DFT results

| Crystal | System | Functional | Remark | Result |
|---|---|---|---|---|
| ligand dissociation step Ru(acac)(CO)(ad) → acac(ad) + Ru(CO)(ad) on the (10-15) facet of Ru | acac: acetylacetonate | optB88-vdW//rev-vdW-DF2 | the same calculation in rev-vdW-DF2 missed its lab check; the barrier may be too low, as DFT didn't follow the whole path | activation barrier from the adsorbed reactant 0.48 eV |
| chlorine loss from adsorbed SiHCl<sub>3</sub> (SiHCl<sub>3</sub>* → SiHCl<sub>2</sub>* + Cl*) on the Mo/Si-terminated (110) slab of tetragonal MoSi<sub>2</sub> | - | optB88-vdW//rev-vdW-DF2 | the same calculation in rev-vdW-DF2 missed its lab check | activation barrier from the adsorbed reactant 0.18 eV; energy of the transition state relative to the gas-phase reactant -1.60 eV |